{"compound": "rutile-type ZrO₂", "system": "(001) in-plane biaxial strain of +1%, no out-of-plane cell relaxation", "method": "GGA-PBEsol", "static relative permittivity": 39.2, "expt.": "unstrained ZrO2 (phase not stated): static permittivity = 25"}
{"compound": "SnZn3S2Se2", "system": "sheet", "method": "HSE", "remark": "doubtful", "conduction band minimum below the vacuum level [eV]": 3.92}
{"compound": "H₂FeO₂", "system": "2D sheet", "method": "GGA-PBEsol", "net spin moment [Bohr magnetons per atom]": 0.80}
{"compound": "Rb₂HCl", "space_group": "P4/mbm, #127", "method": "PET-OMAD-S (machine-learned potential)", "E_form [eV per atom]": -1.03}
{"compound": "Cd2Zn2S3Se", "space_group": "P3m1", "method": "Stillinger-Weber (force field)", "bulk modulus B [GPa]": 71}
{"compound": "InSc₃O₆", "space_group": "R3, #146", "method": "SevenNet-0 (machine-learned potential)", "lowest zone-centre optic mode frequency (negative when imaginary) [cm^-1]": 151.4}
{"compound": "W4S7Se", "space_group": "P3m1", "system": "+2.4% uniaxial strain along [1-100], other dimensions held", "method": "GGA-PBE", "calculated Eg (direct) [eV]": 1.196}
{"compound": "Li₂IrFeO₄", "space_group": "R3̄m, #166", "method": "GGA-PBEsol", "net spin moment [Bohr magnetons per atom]": 0.59}
{"compound": "cubic PbHfO₃", "method": "GGA-PBE", "longitudinal wave velocity of the polycrystalline aggregate [km s⁻¹]": 5.270, "shear sound speed (polycrystalline) [km s⁻¹]": 2.927, "elastic Debye temperature θD [K]": 399.5}
{"compound": "HfTi2VO8", "space_group": "P-4m2", "method": "GGA-PBEsol", "average volume per atom [Å3/atom]": 11.7}
{"compound": "ZrS₂", "space_group": "P4₂/nmc, #137", "method": "GGA-PBEsol", "remark": "doubtful", "orientationally averaged electronic relative permittivity εr,∞": 15.35, "expt.": "ZrS2 (CdI2 type, P-3m1): electronic permittivity = 9.23 (in the basal plane, 298 K, infrared reflectance)"}
{"compound": "Mg₂Zn₂Se₃Te", "space_group": "P3m1, #156", "method": "DFT-LDA", "calculated band-gap energy [eV]": 0.60}